Computed values

| Compound | Space group | Functional | Remark | Theoretical energy gap [eV] |
|---|---|---|---|---|
| Mg2Pd5Sn | Pbam | r2SCAN | - | 0.00 |
| ThPaSbN2 | I4mm | HSE06 | - | 0.63 |
| TiCoPtGa | F-43m | HSE06 | - | 0.00 |
| ScSbTe | I4/mmm | HSE06 | - | 0.00 |
| K2PbMnBr6 | R-3 | HSE06 | - | 3.88 |
| Cs2TlCu2Br7 | I4/mmm | HSE06 | - | 0.00 |
| NH4HF2 | Pmna | HSE06 | - | 9.29 |
| Zn2CrWO6 | P21/c | HSE06 | - | 1.18 |
| BaSrCu2Sb2 | P-3m1 | HSE06 | - | 0.21 |
| BaPa2Se5 | I4/mcm | HSE06 | - | 0.56 |
| Fr2NpO3 | Cmc21 | HSE06 | - | 2.50 |
| Er(NO3)3 | P21/c | r²SCAN+rVV10 | 4f levels left out | 3.90 |